Task: estimate the vdW-DF2 result for Pt substituting for Au in Nb6RhAu [Pm-3] (1 in 4).
Answer: density of states within about 0.4 eV of the Fermi level 1.069 states/eV per atom

Task: estimate the r²SCAN result for Os substituting for Fe in MnFeGe [Pmmn] (1 in 8).
Answer: density of states within about 0.4 eV of the Fermi level 0.500 states/eV per atom, spin polarisation near the Fermi level -32.93 %, net spin moment of the cell 43.83 μB and largest spin moment on one atom 3.546 μB

Q: What does HSE12s give for the point defect N_i⁰ in La2S2ScTe2 [I4/mmm] (supercell size: 35 atoms)?
A: The density of states within about 0.4 eV of the Fermi level is 0.312 states/eV per atom.

Q: What does optB88-vdW give for Ge3Y5 [P6_3/mcm]?
A: The density of states within about 0.4 eV of the Fermi level is 0.628 states/eV per atom.

Task: estimate the SG4 result for the point defect Zn_Pd in Cu9Pd2Rh [P4/mmm] (1 of 8 replaced).
Answer: density of states within about 0.4 eV of the Fermi level 0.582 states/eV per atom

Q: What does vdW-DF2 give for K substituting for Ba (10-fold site) in BaIrO3 [C2/c] (1 in 6)?
A: The density of states within about 0.4 eV of the Fermi level is 0.642 states/eV per atom.

Task: estimate the SOGGA result for the point defect Zr_Ta (next to 10 Co and 2 Rh) in Co8RhTa3 [P2/m] (1 of 6 replaced).
Answer: density of states within about 0.4 eV of the Fermi level 1.153 states/eV per atom

Q: What does PBEsol give for the point defect N_O in rock-salt cadmium oxide (1 of 16 replaced)?
A: The density of states within about 0.4 eV of the Fermi level is 0.297 states/eV per atom.

Task: estimate the HSE12 result for a neutral C interstitial in ScCu5Ga7 [C2] (26-atom cell).
Answer: density of states within about 0.4 eV of the Fermi level 0.201 states/eV per atom

Q: What does TASK give for Zn substituting for Pd in Y2CoPdC [P4/mmm] (1 in 6)?
A: The density of states within about 0.4 eV of the Fermi level is 0.404 states/eV per atom.

Task: estimate the BEEF-vdW result for the point defect V_Ni⁰ (site 1 of 2) in Al4Ni2PtRu [P4/mmm] (supercell size: 32 atoms).
Answer: density of states within about 0.4 eV of the Fermi level 0.378 states/eV per atom

Task: estimate the PBEsol result for the point defect Pt_i⁰ in Au13Pt2 [P-1] (supercell size: 30 atoms).
Answer: density of states within about 0.4 eV of the Fermi level 0.372 states/eV per atom

Task: estimate the HSE06 result for Zn substituting for Au (site 3 of 3) in Ba2AgAu4Sb3 [C222] (1 in 12).
Answer: density of states within about 0.4 eV of the Fermi level 0.245 states/eV per atom

Task: estimate the HSE06 result for the point defect H_i⁰ in Ba8Ga2Zn [P-1] (supercell size: 33 atoms).
Answer: density of states within about 0.4 eV of the Fermi level 0.776 states/eV per atom

Q: What does r²SCAN+rVV10 give for the point defect Os_Ru in Ni2Rh5Ru [I4/mmm] (1 of 4 replaced)?
A: The density of states within about 0.4 eV of the Fermi level is 1.031 states/eV per atom, the spin polarisation near the Fermi level is -13.05 %, the net spin moment of the cell is 22.14 μB and the largest spin moment on one atom is 1.248 μB.

Task: estimate the HSE06 result for a neutral Se vacancy in Ga3Se4 [P-43m] (28-atom cell).
Answer: density of states within about 0.4 eV of the Fermi level 0.008 states/eV per atom

Task: estimate the mTASK result for the point defect Ag_Mg in BaCa2Mg2Sn2 [R-3m] (1 of 8 replaced).
Answer: density of states within about 0.4 eV of the Fermi level 0.104 states/eV per atom

Task: estimate the SOGGA result for Mo3Nb2S7Se3 [Cm].
Answer: density of states within about 0.4 eV of the Fermi level 0.277 states/eV per atom

Task: estimate the SOGGA result for LaRhZn11 [P-1].
Answer: density of states within about 0.4 eV of the Fermi level 0.370 states/eV per atom

Q: What does PBEsol give for Pt2W [Immm]?
A: The density of states within about 0.4 eV of the Fermi level is 0.517 states/eV per atom.

Task: estimate the PBEsol result for CaCuMg [P4/nmm].
Answer: density of states within about 0.4 eV of the Fermi level 0.588 states/eV per atom

Q: What does LDA give for Pd5SiY [P4/mmm]?
A: The density of states within about 0.4 eV of the Fermi level is 0.179 states/eV per atom.

Q: What does HSE06 give for the point defect Hg_Al (next to 8 Al, 3 Mo and 1 W) in Al8Mo2W [C2/m] (1 of 24 replaced)?
A: The density of states within about 0.4 eV of the Fermi level is 0.191 states/eV per atom.

Task: estimate the optB88-vdW result for the point defect V_N⁰ in AgBa2IrN [P4/mmm] (supercell size: 30 atoms).
Answer: density of states within about 0.4 eV of the Fermi level 0.465 states/eV per atom